Relaxed structures from a DFT study of IrCl3 adsorbed on Ir(111) precovered with 15.5 Zn per nm²

They can include metastable forms and reference structures, such as a clean host or a free molecule. Learned potentials proposed many of the starting structures, and made any amorphous part.

A slab (Cl3Ir97Zn16), relaxed in rev-vdW-DF2 with the first 64 atoms held:
116
Lattice="10.9144 0 0 -5.4572 9.4522 0 0 0 30" pbc="T T F"
Ir 1.364 0.788 6
Ir 4.093 0.788 6
Ir 6.822 0.788 6
Ir 9.55 0.788 6
Ir 0 3.151 6
Ir 2.729 3.151 6
Ir 5.457 3.151 6
Ir 8.186 3.151 6
Ir -1.364 5.514 6
Ir 1.364 5.514 6
Ir 4.093 5.514 6
Ir 6.822 5.514 6
Ir -2.729 7.877 6
Ir 0 7.877 6
Ir 2.729 7.877 6
Ir 5.457 7.877 6
Ir 0 0 8.228
Ir 2.729 0 8.228
Ir 5.457 0 8.228
Ir 8.186 0 8.228
Ir -1.364 2.363 8.228
Ir 1.364 2.363 8.228
Ir 4.093 2.363 8.228
Ir 6.822 2.363 8.228
Ir -2.729 4.726 8.228
Ir 0 4.726 8.228
Ir 2.729 4.726 8.228
Ir 5.457 4.726 8.228
Ir -4.093 7.089 8.228
Ir -1.364 7.089 8.228
Ir 1.364 7.089 8.228
Ir 4.093 7.089 8.228
Ir 0 1.575 10.456
Ir 2.729 1.575 10.456
Ir 5.457 1.575 10.456
Ir 8.186 1.575 10.456
Ir -1.364 3.938 10.456
Ir 1.364 3.938 10.456
Ir 4.093 3.938 10.456
Ir 6.822 3.938 10.456
Ir -2.729 6.301 10.456
Ir 0 6.301 10.456
Ir 2.729 6.301 10.456
Ir 5.457 6.301 10.456
Ir -4.093 8.665 10.456
Ir -1.364 8.665 10.456
Ir 1.364 8.665 10.456
Ir 4.093 8.665 10.456
Ir 1.364 0.788 12.684
Ir 4.093 0.788 12.684
Ir 6.822 0.788 12.684
Ir 9.55 0.788 12.684
Ir 0 3.151 12.684
Ir 2.729 3.151 12.684
Ir 5.457 3.151 12.684
Ir 8.186 3.151 12.684
Ir -1.364 5.514 12.684
Ir 1.364 5.514 12.684
Ir 4.093 5.514 12.684
Ir 6.822 5.514 12.684
Ir -2.729 7.877 12.684
Ir 0 7.877 12.684
Ir 2.729 7.877 12.684
Ir 5.457 7.877 12.684
Ir 8.187 -0.001 14.918
Ir 1.374 2.359 14.892
Ir 4.103 2.357 14.9
Ir 6.831 2.364 14.913
Ir 9.549 2.358 14.887
Ir -0.003 4.728 14.905
Ir 2.737 4.719 14.891
Ir 5.467 4.718 14.909
Ir 8.182 4.719 14.908
Ir -4.085 7.085 14.888
Ir -1.36 7.096 14.908
Ir 1.368 7.092 14.887
Ir 4.097 7.085 14.888
Ir -2.716 9.447 14.909
Ir 0.003 9.443 14.913
Ir -5.452 9.451 14.888
Ir 0.016 1.57 17.095
Ir 2.732 1.576 17.128
Ir 5.472 1.566 17.104
Ir 8.206 1.572 17.147
Ir -1.35 3.933 17.114
Ir 1.369 3.936 17.104
Ir 4.094 3.935 17.128
Ir -2.721 6.297 17.101
Ir 0.012 6.291 17.114
Ir 2.741 6.29 17.095
Ir 5.46 6.303 17.105
Ir 1.377 8.648 17.147
Ir -4.093 8.661 17.105
Ir 4.113 8.653 17.106
Ir 6.824 3.933 17.209
Ir -1.358 8.665 17.209
Zn 6.947 0.715 19.274
Zn 1.355 0.789 19.294
Zn 9.629 0.762 19.283
Zn 4.053 0.895 19.321
Zn 0.021 3.146 19.304
Zn 5.343 3.13 19.319
Zn 8.271 3.142 19.316
Zn 2.662 3.189 19.31
Zn -1.341 5.501 19.27
Zn 1.379 5.498 19.304
Zn 4.087 5.521 19.294
Zn 6.809 5.582 19.282
Zn 0.05 7.808 19.316
Zn 2.791 7.821 19.283
Zn -2.793 7.855 19.282
Zn 5.46 7.875 19.329
Ir 5.693 1.44 21.236
Cl 7.102 3.343 21.46
Cl -0.698 8.715 21.463
Cl 5.983 1.274 23.512

A slab (Cl3Ir97Zn16), relaxed in rev-vdW-DF2 with the first 64 atoms held:
116
Lattice="10.9144 0 0 -5.4572 9.4522 0 0 0 30" pbc="T T F"
Ir 1.364 0.788 6
Ir 4.093 0.788 6
Ir 6.822 0.788 6
Ir 9.55 0.788 6
Ir 0 3.151 6
Ir 2.729 3.151 6
Ir 5.457 3.151 6
Ir 8.186 3.151 6
Ir -1.364 5.514 6
Ir 1.364 5.514 6
Ir 4.093 5.514 6
Ir 6.822 5.514 6
Ir -2.729 7.877 6
Ir 0 7.877 6
Ir 2.729 7.877 6
Ir 5.457 7.877 6
Ir 0 0 8.228
Ir 2.729 0 8.228
Ir 5.457 0 8.228
Ir 8.186 0 8.228
Ir -1.364 2.363 8.228
Ir 1.364 2.363 8.228
Ir 4.093 2.363 8.228
Ir 6.822 2.363 8.228
Ir -2.729 4.726 8.228
Ir 0 4.726 8.228
Ir 2.729 4.726 8.228
Ir 5.457 4.726 8.228
Ir -4.093 7.089 8.228
Ir -1.364 7.089 8.228
Ir 1.364 7.089 8.228
Ir 4.093 7.089 8.228
Ir 0 1.575 10.456
Ir 2.729 1.575 10.456
Ir 5.457 1.575 10.456
Ir 8.186 1.575 10.456
Ir -1.364 3.938 10.456
Ir 1.364 3.938 10.456
Ir 4.093 3.938 10.456
Ir 6.822 3.938 10.456
Ir -2.729 6.301 10.456
Ir 0 6.301 10.456
Ir 2.729 6.301 10.456
Ir 5.457 6.301 10.456
Ir -4.093 8.665 10.456
Ir -1.364 8.665 10.456
Ir 1.364 8.665 10.456
Ir 4.093 8.665 10.456
Ir 1.364 0.788 12.684
Ir 4.093 0.788 12.684
Ir 6.822 0.788 12.684
Ir 9.55 0.788 12.684
Ir 0 3.151 12.684
Ir 2.729 3.151 12.684
Ir 5.457 3.151 12.684
Ir 8.186 3.151 12.684
Ir -1.364 5.514 12.684
Ir 1.364 5.514 12.684
Ir 4.093 5.514 12.684
Ir 6.822 5.514 12.684
Ir -2.729 7.877 12.684
Ir 0 7.877 12.684
Ir 2.729 7.877 12.684
Ir 5.457 7.877 12.684
Ir 0.008 0.001 14.893
Ir 2.734 0.007 14.901
Ir 5.463 0.003 14.884
Ir -1.355 2.361 14.894
Ir 1.375 2.363 14.914
Ir 4.096 2.36 14.906
Ir 6.827 2.367 14.909
Ir 0.012 4.719 14.901
Ir 2.733 4.721 14.907
Ir 5.466 4.725 14.918
Ir 8.18 4.721 14.901
Ir -1.368 7.08 14.89
Ir 1.374 7.084 14.886
Ir 4.104 7.082 14.91
Ir 6.821 7.08 14.901
Ir 2.732 9.449 14.884
Ir 0.008 1.57 17.131
Ir 5.472 1.56 17.123
Ir 8.201 1.561 17.103
Ir -1.358 3.935 17.096
Ir 4.112 3.939 17.105
Ir -2.712 6.301 17.128
Ir 0.004 6.306 17.091
Ir 2.731 6.307 17.122
Ir -1.349 8.65 17.089
Ir -4.084 8.657 17.092
Ir 1.373 8.659 17.098
Ir 4.098 8.668 17.102
Ir 2.743 1.563 17.177
Ir 1.371 3.94 17.171
Ir 6.829 3.925 17.187
Ir 5.458 6.3 17.189
Zn 1.358 0.729 19.295
Zn 4.134 0.699 19.286
Zn 6.858 0.75 19.294
Zn 9.562 0.783 19.327
Zn 5.452 3.025 19.335
Zn 8.238 3.099 19.276
Zn -0.043 3.159 19.291
Zn 2.765 3.164 19.285
Zn -1.321 5.52 19.29
Zn 6.886 5.541 19.297
Zn 1.318 5.577 19.283
Zn 3.992 5.56 19.335
Zn -2.693 7.898 19.29
Zn 0.015 7.876 19.311
Zn 2.725 7.912 19.295
Zn 5.448 7.935 19.279
Ir 4.214 3.999 21.277
Cl 6.253 5.178 21.514
Cl 2.168 2.808 21.602
Cl 4.265 4.033 23.572

A slab (Cl3Ir97Zn16), relaxed in rev-vdW-DF2 with the first 64 atoms held:
116
Lattice="10.9144 0 0 -5.4572 9.4522 0 0 0 30" pbc="T T F"
Ir 1.364 0.788 6
Ir 4.093 0.788 6
Ir 6.822 0.788 6
Ir 9.55 0.788 6
Ir 0 3.151 6
Ir 2.729 3.151 6
Ir 5.457 3.151 6
Ir 8.186 3.151 6
Ir -1.364 5.514 6
Ir 1.364 5.514 6
Ir 4.093 5.514 6
Ir 6.822 5.514 6
Ir -2.729 7.877 6
Ir 0 7.877 6
Ir 2.729 7.877 6
Ir 5.457 7.877 6
Ir 0 0 8.228
Ir 2.729 0 8.228
Ir 5.457 0 8.228
Ir 8.186 0 8.228
Ir -1.364 2.363 8.228
Ir 1.364 2.363 8.228
Ir 4.093 2.363 8.228
Ir 6.822 2.363 8.228
Ir -2.729 4.726 8.228
Ir 0 4.726 8.228
Ir 2.729 4.726 8.228
Ir 5.457 4.726 8.228
Ir -4.093 7.089 8.228
Ir -1.364 7.089 8.228
Ir 1.364 7.089 8.228
Ir 4.093 7.089 8.228
Ir 0 1.575 10.456
Ir 2.729 1.575 10.456
Ir 5.457 1.575 10.456
Ir 8.186 1.575 10.456
Ir -1.364 3.938 10.456
Ir 1.364 3.938 10.456
Ir 4.093 3.938 10.456
Ir 6.822 3.938 10.456
Ir -2.729 6.301 10.456
Ir 0 6.301 10.456
Ir 2.729 6.301 10.456
Ir 5.457 6.301 10.456
Ir -4.093 8.665 10.456
Ir -1.364 8.665 10.456
Ir 1.364 8.665 10.456
Ir 4.093 8.665 10.456
Ir 1.364 0.788 12.684
Ir 4.093 0.788 12.684
Ir 6.822 0.788 12.684
Ir 9.55 0.788 12.684
Ir 0 3.151 12.684
Ir 2.729 3.151 12.684
Ir 5.457 3.151 12.684
Ir 8.186 3.151 12.684
Ir -1.364 5.514 12.684
Ir 1.364 5.514 12.684
Ir 4.093 5.514 12.684
Ir 6.822 5.514 12.684
Ir -2.729 7.877 12.684
Ir 0 7.877 12.684
Ir 2.729 7.877 12.684
Ir 5.457 7.877 12.684
Ir 1.364 2.357 14.885
Ir 4.108 2.354 14.89
Ir 6.833 2.353 14.901
Ir 9.55 2.356 14.909
Ir -2.727 4.727 14.893
Ir 0.007 4.722 14.884
Ir 2.733 4.729 14.886
Ir 5.463 4.733 14.9
Ir -4.092 7.088 14.915
Ir -1.364 7.087 14.893
Ir 1.37 7.092 14.909
Ir 4.1 7.086 14.906
Ir -5.452 9.447 14.907
Ir -2.732 9.443 14.9
Ir 0.014 9.446 14.901
Ir 2.73 9.451 14.919
Ir 0.016 1.58 17.126
Ir 2.743 1.58 17.089
Ir 5.459 1.574 17.128
Ir -1.351 3.942 17.102
Ir 1.373 3.933 17.095
Ir 4.096 3.923 17.089
Ir 6.831 3.929 17.095
Ir -2.718 6.295 17.132
Ir 0.003 6.287 17.102
Ir 2.733 6.283 17.125
Ir -1.352 8.66 17.095
Ir 4.091 8.665 17.107
Ir 8.203 1.572 17.185
Ir 5.462 6.291 17.173
Ir -4.082 8.665 17.172
Ir 1.375 8.65 17.185
Zn 4.066 0.793 19.291
Zn 6.775 0.815 19.296
Zn 9.668 0.833 19.339
Zn 1.43 0.852 19.285
Zn 2.732 3.149 19.311
Zn 0.023 3.187 19.297
Zn 5.439 3.17 19.291
Zn 8.214 3.207 19.278
Zn 4.071 5.424 19.286
Zn -1.357 5.509 19.328
Zn 1.343 5.473 19.297
Zn 6.844 5.456 19.293
Zn 2.745 7.748 19.334
Zn -0.037 7.823 19.277
Zn -2.668 7.885 19.293
Zn 5.434 7.89 19.283
Ir 3.984 8.714 21.276
Cl 7.4 0.436 21.512
Cl 6.04 7.538 21.598
Cl 3.913 8.713 23.571

A slab (Cl3Ir97Zn16), relaxed in rev-vdW-DF2 with the first 64 atoms held:
116
Lattice="10.9144 0 0 -5.4572 9.4522 0 0 0 30" pbc="T T F"
Ir 1.364 0.788 6
Ir 4.093 0.788 6
Ir 6.822 0.788 6
Ir 9.55 0.788 6
Ir 0 3.151 6
Ir 2.729 3.151 6
Ir 5.457 3.151 6
Ir 8.186 3.151 6
Ir -1.364 5.514 6
Ir 1.364 5.514 6
Ir 4.093 5.514 6
Ir 6.822 5.514 6
Ir -2.729 7.877 6
Ir 0 7.877 6
Ir 2.729 7.877 6
Ir 5.457 7.877 6
Ir 0 0 8.228
Ir 2.729 0 8.228
Ir 5.457 0 8.228
Ir 8.186 0 8.228
Ir -1.364 2.363 8.228
Ir 1.364 2.363 8.228
Ir 4.093 2.363 8.228
Ir 6.822 2.363 8.228
Ir -2.729 4.726 8.228
Ir 0 4.726 8.228
Ir 2.729 4.726 8.228
Ir 5.457 4.726 8.228
Ir -4.093 7.089 8.228
Ir -1.364 7.089 8.228
Ir 1.364 7.089 8.228
Ir 4.093 7.089 8.228
Ir 0 1.575 10.456
Ir 2.729 1.575 10.456
Ir 5.457 1.575 10.456
Ir 8.186 1.575 10.456
Ir -1.364 3.938 10.456
Ir 1.364 3.938 10.456
Ir 4.093 3.938 10.456
Ir 6.822 3.938 10.456
Ir -2.729 6.301 10.456
Ir 0 6.301 10.456
Ir 2.729 6.301 10.456
Ir 5.457 6.301 10.456
Ir -4.093 8.665 10.456
Ir -1.364 8.665 10.456
Ir 1.364 8.665 10.456
Ir 4.093 8.665 10.456
Ir 1.364 0.788 12.684
Ir 4.093 0.788 12.684
Ir 6.822 0.788 12.684
Ir 9.55 0.788 12.684
Ir 0 3.151 12.684
Ir 2.729 3.151 12.684
Ir 5.457 3.151 12.684
Ir 8.186 3.151 12.684
Ir -1.364 5.514 12.684
Ir 1.364 5.514 12.684
Ir 4.093 5.514 12.684
Ir 6.822 5.514 12.684
Ir -2.729 7.877 12.684
Ir 0 7.877 12.684
Ir 2.729 7.877 12.684
Ir 5.457 7.877 12.684
Ir 0.006 0.003 14.894
Ir 2.742 0.001 14.916
Ir -1.348 2.355 14.893
Ir 1.372 2.358 14.906
Ir 4.093 2.355 14.905
Ir 6.819 2.356 14.894
Ir -2.723 4.736 14.893
Ir 0.009 4.726 14.911
Ir 2.73 4.719 14.899
Ir 5.458 4.721 14.905
Ir -4.083 7.085 14.893
Ir -1.358 7.09 14.904
Ir 1.364 7.084 14.898
Ir 4.098 7.086 14.887
Ir 0 9.446 14.904
Ir 2.73 9.446 14.904
Ir 5.484 1.58 17.128
Ir 8.2 1.575 17.106
Ir -1.368 3.927 17.085
Ir 1.372 3.931 17.14
Ir 4.108 3.939 17.123
Ir 6.836 3.934 17.102
Ir 0.008 6.295 17.143
Ir 2.745 6.299 17.109
Ir 5.463 6.297 17.116
Ir -4.098 8.651 17.081
Ir 1.382 8.662 17.123
Ir 4.101 8.655 17.114
Ir 0.011 1.564 17.153
Ir 2.73 1.575 17.159
Ir -2.724 6.3 17.155
Ir -1.354 8.649 17.155
Zn 4.202 0.838 19.216
Zn 1.308 0.67 19.305
Zn 6.895 0.804 19.309
Zn 9.532 0.779 19.305
Zn 8.189 3.142 19.317
Zn -0.061 3.166 19.276
Zn 2.76 3.221 19.307
Zn 5.518 3.19 19.307
Zn -1.374 5.436 19.28
Zn 1.385 5.513 19.281
Zn 4.107 5.522 19.32
Zn 6.814 5.482 19.304
Zn 5.407 7.837 19.332
Zn -2.85 7.873 19.299
Zn 0.087 7.852 19.304
Zn 2.753 7.868 19.319
Ir 3.002 0.138 21.214
Cl 1.938 2.236 21.461
Cl -1.178 7.612 21.456
Cl 4.772 1.149 22.371

A slab (Cl3Ir97Zn16), relaxed in rev-vdW-DF2 with the first 64 atoms held:
116
Lattice="10.9144 0 0 -5.4572 9.4522 0 0 0 30" pbc="T T F"
Ir 1.364 0.788 6
Ir 4.093 0.788 6
Ir 6.822 0.788 6
Ir 9.55 0.788 6
Ir 0 3.151 6
Ir 2.729 3.151 6
Ir 5.457 3.151 6
Ir 8.186 3.151 6
Ir -1.364 5.514 6
Ir 1.364 5.514 6
Ir 4.093 5.514 6
Ir 6.822 5.514 6
Ir -2.729 7.877 6
Ir 0 7.877 6
Ir 2.729 7.877 6
Ir 5.457 7.877 6
Ir 0 0 8.228
Ir 2.729 0 8.228
Ir 5.457 0 8.228
Ir 8.186 0 8.228
Ir -1.364 2.363 8.228
Ir 1.364 2.363 8.228
Ir 4.093 2.363 8.228
Ir 6.822 2.363 8.228
Ir -2.729 4.726 8.228
Ir 0 4.726 8.228
Ir 2.729 4.726 8.228
Ir 5.457 4.726 8.228
Ir -4.093 7.089 8.228
Ir -1.364 7.089 8.228
Ir 1.364 7.089 8.228
Ir 4.093 7.089 8.228
Ir 0 1.575 10.456
Ir 2.729 1.575 10.456
Ir 5.457 1.575 10.456
Ir 8.186 1.575 10.456
Ir -1.364 3.938 10.456
Ir 1.364 3.938 10.456
Ir 4.093 3.938 10.456
Ir 6.822 3.938 10.456
Ir -2.729 6.301 10.456
Ir 0 6.301 10.456
Ir 2.729 6.301 10.456
Ir 5.457 6.301 10.456
Ir -4.093 8.665 10.456
Ir -1.364 8.665 10.456
Ir 1.364 8.665 10.456
Ir 4.093 8.665 10.456
Ir 1.364 0.788 12.684
Ir 4.093 0.788 12.684
Ir 6.822 0.788 12.684
Ir 9.55 0.788 12.684
Ir 0 3.151 12.684
Ir 2.729 3.151 12.684
Ir 5.457 3.151 12.684
Ir 8.186 3.151 12.684
Ir -1.364 5.514 12.684
Ir 1.364 5.514 12.684
Ir 4.093 5.514 12.684
Ir 6.822 5.514 12.684
Ir -2.729 7.877 12.684
Ir 0 7.877 12.684
Ir 2.729 7.877 12.684
Ir 5.457 7.877 12.684
Ir 0.006 0.001 14.904
Ir 5.462 0.002 14.905
Ir 8.191 0.006 14.894
Ir -1.359 2.366 14.904
Ir 1.369 2.366 14.898
Ir 4.099 2.365 14.899
Ir 6.829 2.367 14.905
Ir 0.002 4.72 14.905
Ir 2.733 4.718 14.911
Ir 5.466 4.722 14.907
Ir 8.191 4.714 14.916
Ir -1.356 7.082 14.893
Ir 1.358 7.079 14.893
Ir 4.109 7.079 14.893
Ir 6.822 7.082 14.894
Ir -2.723 9.45 14.887
Ir 0.011 1.561 17.123
Ir 2.739 1.563 17.109
Ir 5.464 1.561 17.123
Ir 8.195 1.55 17.128
Ir 1.374 3.935 17.143
Ir 4.103 3.936 17.14
Ir -2.72 6.312 17.081
Ir 2.737 6.311 17.085
Ir -4.081 8.662 17.113
Ir -1.358 8.662 17.116
Ir 1.375 8.654 17.102
Ir 4.1 8.653 17.106
Ir -1.346 3.938 17.156
Ir 6.823 3.937 17.159
Ir 0.003 6.298 17.155
Ir 5.472 6.298 17.153
Zn 8.195 3.031 19.218
Zn 6.818 0.715 19.307
Zn 9.573 0.716 19.309
Zn 1.385 0.77 19.318
Zn 4.092 0.771 19.32
Zn 0.065 3.087 19.304
Zn 2.739 3.133 19.281
Zn 5.411 3.087 19.307
Zn -1.422 5.622 19.3
Zn 1.426 5.561 19.279
Zn 4.05 5.558 19.276
Zn 6.895 5.622 19.305
Zn -2.72 7.939 19.333
Zn 0.024 7.899 19.304
Zn 2.738 7.878 19.317
Zn 5.455 7.897 19.304
Ir 8.201 4.422 21.216
Cl -0.362 4.302 21.457
Cl 5.852 4.297 21.462
Cl 8.207 2.384 22.377
